Computed values

compound & system & theory & remark & E$_{ads}$ for reactive adsorption from the gas phase (negative if exothermic) [eV] \\
\hline
AlMe3 adsorbed on bare amorphous Al2O3 & coverage 0.90 per nm², reacted: split into AlC2H6 (on Al and O) and CH3 (on Al), 1 Al-C bond opened & r2SCAN+rVV10 & not checked against measurements; one small patch, and a learned potential made the glass; counts from the monomer, though the vapour can be largely dimers; other products may be lower & -3.16 \\
Zr(NMe2)4 adsorbed on Si0.5Ge0.5(100), with OH on each dimer's Si and H on its Ge, on alternate sides of the row & coverage 0.82 per nm², reacted: ZrC8H25N4 (with H from the surface, on O) & HSE06-D3//r2SCAN+rVV10 & not checked against measurements; one random arrangement of the alloy; other products may be lower & -2.48 \\
HCl adsorbed on the bare (10$\bar{1}$0) facet of Ru & coverage 1.09 per nm², reacted: split into Cl (on Ru) and H (on Ru), 1 Cl-H bond opened & r2SCAN+rVV10 & this method missed its lab check & -2.57 \\
SiH2I2 adsorbed on Si(100)-(2×1), with one Cl on each dimer atom & coverage 0.85 per nm², reacted: split into SiH2ClI (with Cl from the surface, unbound) and I (on Si), 1 I-Si bond opened & r2SCAN+rVV10 & not checked against measurements; other products may be lower & -0.47 \\